- trigonal Ti12Al6CN5 (space group No. 162): LDA (remark: doubtful: it includes the strain energy of another functional's geometry) energy of mixing from Ti2AlN and Ti2AlC in the P63/mmc structure -4.763 meV/atom